zirconium boride (P6/mmm), Be dopant on a B site, rich limits set by the pure elements or spontaneous vacancies, ignoring other compounds
functional: PBEsol on r2SCAN geometries
remark: not checked against measurements; may not be converged with the cell's size
solution energy of Be under Zr-rich conditions, relative to bulk Be: -0.65 eV
solution energy of Be under B-rich conditions, relative to bulk Be: 0.97 eV

wurtzite AlN (P63mc), Ga on Al's site next to a vacancy of Al, charge 0, spin 3/2, about Cs symmetry, nucleus: Al with 4 N at 1.86 to 1.89 Å, 1.86 Å from the atom with the most spin, mean of 2 alike, the higher in isotropic coupling's size of 2 such
functional: PBEsol on HSE06 geometries
²⁷Al CQ: -2.98 MHz
local spin population from Voronoi analysis: 0.002 electrons

titanium(III) nitride (Fm-3m), B randomly substituted for N, 2.9 per 100 lattice sites, or 6% of the N sites
functional: DFT-PBEsol
volumetric mass density: 5.44 g/cm^3
relative volume difference from the pristine crystal with the same number of sites (uncertain by 0.5 percentage points or more): 0.9 %

bare Mo(110), W atom (bonded to O and 4 Cl, and to 4 Mo of the surface) of intact adsorbed WOCl4, coverage 0.89 per nm²
functional: r2SCAN on r2SCAN+rVV10 geometries
remark: partly dissociated, with a bond stretched by over 18%; at best metastable, as a reacted form is lower
Bader effective charge of tungsten in the ground state: 1.23 e
atoms-in-molecules (AIM) charge on W with the core vacancy present and its charge counted: 0.82 e
core-hole-induced increase in the adsorbate's Bader electron count (overestimates CT): 1.23

anatase (titanium(IV) oxide), vanadium dopant on a Ti site, charge +2, spin 1/2, about C1 symmetry, nucleus: O with 1 V at 1.79 Å and 2 Ti at 2.08 to 2.10 Å, 2.62 Å from the atom with the most spin
functional: r2SCAN on HSE06 geometries
remark: a lower, rearranged state exists
¹⁷O quadrupole coupling constant: -1.96 MHz
local spin population from Voronoi analysis: 0.056 electrons

OH-terminated α-cristobalite SiO2(101), 4.9 single SiOH/nm², reaction O-VO(OiPr)2* + H2O → O-V(OH)2(OiPr)2* (addition across a double bond; following O-H* + VO(OiPr)3 → O-VO(OiPr)2* + iPrOH; the grafted V is bonded to one O of the surface), 1.63 nm² cell
functional: r2SCAN+rVV10
remark: not checked against measurements; a higher saddle may lie on the way
barrier height referenced to the adsorbed state: 1.01 eV
ETS relative to separated reactants: 0.28 eV
energy barrier of the reverse step: 0.15 eV

hydroxylated m-HfO2(-111), OH_t = 2.3 nm⁻² and OH_br = 2.3 nm⁻² (t = terminal, br = bridging), reaction O-ZnEt* + H2O → O-Zn(OH)* + C2H6 (co-reactant's ligand exchange; following O-H* + ZnEt2 → O-ZnEt* + C2H6; the grafted Zn is bonded to one O and one OH of the surface), 1.31 nm² cell
functional: transition-state theory on RPBE//r2SCAN+rVV10
remark: r2SCAN+rVV10 missed its lab check on barriers; a higher saddle may lie on the way
common logarithm of the barrier-crossing frequency per free site, in s⁻¹, from the gas at 1 Torr and 300 °C: 0.5
common logarithm of the barrier-crossing frequency per free site, in s⁻¹, from the gas at 1 Torr and 400 °C: 0.7
log10 k (s⁻¹) for barrier crossing from the adsorbed state, 100 °C: 2.7
log10 k (s⁻¹) for barrier crossing from the adsorbed state, 200 °C: 4.9
log10 k (s⁻¹) for barrier crossing from the adsorbed state, 300 °C: 6.4
log10 k (s⁻¹) for barrier crossing from the adsorbed state, 400 °C: 7.4

perovskite SrZrO3 with 1 W for Zr and 1 Sr vacancy in 8 formula units, lowest arrangement found, stress-free, space group P1, pseudocubic axes a ≤ b ≤ c
functional: PBEsol on r2SCAN+rVV10 geometries
remark: this method missed its lab check
optical dielectric constant ε_opt (E ∥ a): 4.77
bb component of the electronic dielectric tensor: 4.75
optical permittivity ε∞ along c: 4.83

diffusion of the pair of substitutional S and a vacancy on Al sites in bulk CsCl-type RuAl
functional: DFT-PBEsol
remark: not checked against measurements; the defect's lowest form includes an antisite, and might come apart; not relaxed in its magnetic state
barrier to migration: 3.20 eV

Sb_Ti in Ti5Si3(0001) (Si/Ti-terminated, site depth 1.1 Å), Sb relaxes off the site
functional: r2SCAN+rVV10 on rescaled rev-vdW-DF2 geometries
remark: the same calculation in rev-vdW-DF2 missed its lab check on pure metals; the slab may have a lower magnetic state; not fully relaxed; metastable, as a structure with a displaced host atom lies over 1 eV lower
E_subst for Sb replacing Ti, with μ(Sb) = E(SbH3, gas) − (3/2)E(H2, gas) and μ(Ti) = E(solid Ti) per atom: 0.35 eV
energy of the impurity at this site relative to the same kind of site 3.8 Å deep (negative means more stable here): -1.67 eV

amorphous In-Ga-O with In:Ga = 1:2, O atom (bonded to 3 In and 1 Ga; to 2 In and 1 Ga without the defect; 2.84 Å from the defect) at an O vacancy with one H 3.6 Å away (charge -1; as H on metal; the missing O was bonded to 1 In and 2 Ga; the metals nearest to the vacant site are In at 1.5 Å, Ga at 1.7 Å, In at 2.5 Å, Ga at 3.0 Å and Ga at 3.3 Å)
functional: DFT (r2SCAN)
remark: such values missed their lab check; a learned potential made the glass; metals trap two of the electrons, and in HSE06 such forms are almost never as stable as charge +1
electric quadrupole coupling constant C_Q of the O-17 nucleus: -1.56 MHz
asymmetry parameter η of the electric field gradient tensor: 0.75

amorphous oxide with a metal composition of In:Ga:Zn = 1:3:6, O atom (bonded to 1 Ga and 3 Zn at 1.87 to 2.06 Å), defect-free, quenched sample 5
functional: LAK on r2SCAN geometries
remark: such values missed their lab check; a learned potential made the glass; the sign means little, as η is near 1
electric quadrupole coupling constant C_Q of the O-17 nucleus: -1.65 MHz